compound, space group, case, method, result, observed
CoMg3O4, Pm-3m, -, DFT-r2SCAN, largest atomic magnetic moment 2.46 Bohr magnetons; saturation magnetization 0.00 T, -
Gd2Ni, Pnma, -, DFT-PBE, theoretical density 8.58 g cm⁻³; E_hull (compound itself excluded from the hull) 23 meV atom⁻¹; atomisation energy per atom 4.31 eV/atom; total density of states (TDOS) at EF 1.02 per eV per atom, -
Ce3Co2B2N3, I4/mmm, -, DFT-r2SCAN, "largest atomic magnetic moment 0.60 Bohr magnetons; saturation magnetization 0.19 T; absolute value of the spin polarization at EF 67 %; lowest energy among non-FM spin configurations, referenced to FM 11 meV per magnetic atom", -
AcNaCs2Cl6, Fm-3m, -, DFT-HSE06, cell volume per atom 35.6 Å3/atom, -
SnSiP2, I-42d, -, DFT-HSE06, formation energy 0.07 eV/atom, -
BeZnS2, Cm, -, DFT-r2SCAN, theoretical band gap 3.97 eV, -
Ba2SrTi3O9, P63/mmc, -, DFT-r2SCAN, cell volume per atom 12.9 Å3/atom, -
ZnPt3Sc2, P-3m1, -, DFT-r2SCAN, theoretical density 12.40 g cm⁻³; E_hull (compound itself excluded from the hull) 49 meV atom⁻¹; atomisation energy per atom 5.52 eV/atom; total density of states (TDOS) at EF 0.47 per eV per atom, -
Ni2RaSb2, C2/m, -, r²SCAN+rVV10, theoretical density 8.11 g cm⁻³; E_hull (compound itself excluded from the hull) 12 meV atom⁻¹; atomisation energy per atom 3.96 eV/atom; total density of states (TDOS) at EF 0.70 per eV per atom, -
YbVO4, Cmcm, -, DFT-r2SCAN, theoretical density 5.53 g cm⁻³; E_hull (compound itself excluded from the hull) 60 meV atom⁻¹; atomisation energy per atom 6.01 eV/atom, -
Fe2Sr3O5I2, I4/mmm, transition: Néel, "r²SCAN linear response, mean field", Néel temperature in the mean-field approximation (linear response) 1143 K, -
zirconium oxysulfide, P3m1, -, r²SCAN+D4, formation energy -2.62 eV/atom, -
rhombohedral cesium germanium tribromide, R3m, -, r²SCAN+rVV10, G-modulus 10 GPa; Young's modulus of elasticity 24 GPa, -
Mn4KNCl6, Pma2, transition: Néel, "r²SCAN+U fit to orders, Monte Carlo", Néel temperature from energy mapping 93 K, -
Si5N2S3Cl10, P1, -, r²SCAN+D4, theoretical band gap 3.45 eV, -
NbHf2O6Br, Cmcm, -, r²SCAN+rVV10, magnetization M 0.00 Bohr magnetons per atom, -
potassium manganate(VI), C2/m, -, r²SCAN+U, formation energy -1.67 eV/atom, "K2MnO4 (orthorhombic, Pnma): formation enthalpy -1180 kJ/mol"
Cr2RbF6, I-4m2, -, r²SCAN+U, theoretical Eg (direct) 1.35 eV, -
palladium dioxide, P-3m1, -, r²SCAN+rVV10, cell volume per atom 11.1 Å3/atom, -
titanium tetrafluoride, I4/mmm, -, r²SCAN+U, magnetization M 0.00 Bohr magnetons per atom, -
lithium osmate, Pnma, -, DFT-r2SCAN, theoretical density 8.36 g cm⁻³; E_hull (compound itself excluded from the hull) 15 meV atom⁻¹; atomisation energy per atom 5.15 eV/atom, -
CaY2Se4, I-42d, -, DFT-PBE, K0 54 GPa, -
lithium hexafluoroniobate, R-3, -, DFT-HSE06, theoretical band gap 7.61 eV, -
Bi2Ge7Te10, R3m, -, DFT-HSE06, theoretical band gap 0.22 eV, -